Q: What does DFT (r2SCAN) give for MgLa₂Ca (space group #71)?
A: The absorption cross section per unit volume of a small sphere in water from 400 to 700 nm is 23 μm²/μm³ and the absorption cross section per unit volume of a small sphere in water from 700 to 1350 nm is 4.7 μm²/μm³.

Q: What does r2SCAN+rVV10 give for BiCu₂BaSb (space group #129)?
A: The Vzz(Ba) is 3.28 ×10²¹ V/m², the Ba-site field-gradient asymmetry parameter is 0.00, the Ba NQCC (absolute value) is 18.7 MHz, the highest Ba NQR frequency is 9.36 MHz, the Vzz(Bi) is -65.3 ×10²¹ V/m² and the Bi-site field-gradient asymmetry parameter is 0.00.

Q: What does DFT (r2SCAN) give for Mg₅YCa₂ (space group #139)?
A: The Drude plasma frequency is 4.04 eV, the rms electron group velocity at EF is 5.05 ×10⁵ m/s, the interconnect figure of merit ρλ is 16.2 ×10⁻¹⁶ Ω m², the minimum plasma frequency is 3.91 eV, the maximum Drude plasma frequency is 4.29 eV and the figure of merit ρλ along the optimal transport axis is 15.7 ×10⁻¹⁶ Ω m².

Q: What does GW (G0W0 from r2SCAN) give for Cu2ZnSnS4 (space group I-42m)?
A: The quasiparticle renormalization factor Z at the VBM is 0.65 and the quasiparticle weight at the conduction band minimum is 0.71.

Task: estimate the DFT (r2SCAN) result for AlZnV₂ (space group #123).
Answer: fractional change in magnetic moment per fractional change in volume 1.85 and incompressibility K 117 GPa

Q: What does r2SCAN+rVV10 give for SbNH₃F₆ (space group #15)?
A: The valence-band separation Ev1 − Ev2 is 0.00 eV.

Q: What does r2SCAN+rVV10 give for In₂LaNaCl₆ (space group #146)?
A: The atomic volume is 30.4 Å^3/atom.

Task: estimate the DFT (r2SCAN) result for Ga₃Au₄YSr₂ (space group #115).
Answer: real dielectric function ε1(633 nm) -10 and absorptive part ε2 of the complex permittivity for 633 nm light 17

Task: estimate the DFT (r2SCAN) result for GaFe₄Zr (space group #216).
Answer: Bader partial charge averaged over Zr sites 1.44 e, Bader partial charge averaged over Fe sites -0.34 e and Bader partial charge averaged over Ga sites -0.09 e

Q: What does DFT (r2SCAN) give for Ru₃Sc₃Ge₂As (space group #189)?
A: The density of states at the Fermi level is 0.42 per eV per atom.

Q: What does r2SCAN+rVV10 give for Ba3PdAs4 (space group Immm)?
A: The modulus of rigidity (G) is 22.9 GPa, the Young modulus is 59.8 GPa, the Poisson ratio (ν) is 0.30, the volumetric mass density is 5.63 g cm⁻³, the incompressibility K is 50.4 GPa and the universal anisotropy is 0.37.

Q: What does DFT (r2SCAN) give for SrP₃ (space group #12)?
A: The electron effective mass along [010] is 0.21 mₑ, the effective electron mass at 6° to the ab-plane normal is 0.59 mₑ and the conduction-band effective mass at 6° from the a axis is 1.3 mₑ.